Computed values

* NiV4S8 (nickel vanadium sulfide) [C2/m, #12], double counting: following, kelvin: 600: r2SCAN+DMFT at 600 K, paramagnetic PM-state E_gap (DMFT) 0.0 eV, largest DMFT instantaneous on-site magnetic moment (z component) 1.94 μ_B
* CaCu3Fe2Sb2O12 [Pn-3, #201], double counting: following, kelvin: 600: PBEsol+DMFT at 600 K, paramagnetic PM-state E_gap (DMFT) 3.3 eV, largest long-lived local moment along one axis in paramagnetic DMFT 4.71 μ_B, largest DMFT instantaneous on-site magnetic moment (z component) 4.74 μ_B
* Y2MnFeO6 (yttrium manganese iron oxide) [P2_1/c, #14], double counting: following, kelvin: 600: PBEsol+DMFT at 600 K, paramagnetic PM-state E_gap (DMFT) 0.9 eV, largest long-lived local moment along one axis in paramagnetic DMFT 4.67 μ_B, largest DMFT instantaneous on-site magnetic moment (z component) 4.71 μ_B
* NiTaO4 (nickel tantalum oxide) [I4_1md, #109], double counting: following, kelvin: 600: r2SCAN+DMFT at 600 K, paramagnetic PM-state E_gap (DMFT) 0.0 eV, largest long-lived local moment along one axis in paramagnetic DMFT 0.90 μ_B, largest DMFT instantaneous on-site magnetic moment (z component) 1.36 μ_B
* MoCr4 intermetallic [I4/m, #87], double counting: fixed, kelvin: 600: r2SCAN+DMFT at 600 K with a fixed double counting, paramagnetic PM-state E_gap (DMFT) 0.0 eV, effective mass enhancement from dynamical mean-field theory 1.26, Sommerfeld coefficient γ per formula unit from DMFT 10.2 mJ/(mol K²), largest long-lived local moment along one axis in paramagnetic DMFT 0.15 μ_B, largest DMFT instantaneous on-site magnetic moment (z component) 1.95 μ_B
* LuVO3 (lutetium vanadium oxide) [Pnma, #62], double counting: following, kelvin: 600: r2SCAN+DMFT at 600 K, paramagnetic PM-state E_gap (DMFT) 1.3 eV, largest long-lived local moment along one axis in paramagnetic DMFT 1.92 μ_B, largest DMFT instantaneous on-site magnetic moment (z component) 2.12 μ_B
* V3MoO6 (vanadium molybdenum oxide) [R3, #146], double counting: fixed, kelvin: 600: r2SCAN+DMFT at 600 K with a fixed double counting, paramagnetic PM-state E_gap (DMFT) 0.0 eV, largest DMFT instantaneous on-site magnetic moment (z component) 2.27 μ_B
* Mg2VO3 (magnesium vanadium oxide) [P-3m1, #164], double counting: following, kelvin: 600: r2SCAN+DMFT at 600 K, paramagnetic PM-state E_gap (DMFT) 3.3 eV, largest long-lived local moment along one axis in paramagnetic DMFT 2.88 μ_B, largest DMFT instantaneous on-site magnetic moment (z component) 2.96 μ_B
* L10 NiPt [P4/mmm], double counting: fixed, kelvin: 600: r2SCAN+DMFT at 600 K with a fixed double counting, paramagnetic PM-state E_gap (DMFT) 0.0 eV [expt.: Pt0.5Ni0.5 (alloy, disordered fcc, Fm-3m): band gap = 0 eV (a metal, no gap)]
* 3R-cuprous ferrite, double counting: fixed, kelvin: 600: PBEsol+DMFT at 600 K with a fixed double counting, paramagnetic PM-state E_gap (DMFT) 0.0 eV, largest long-lived local moment along one axis in paramagnetic DMFT 4.01 μ_B, largest DMFT instantaneous on-site magnetic moment (z component) 4.07 μ_B [expt.: CuFeO2 (delafossite, R-3m): band gap = 1.5 eV]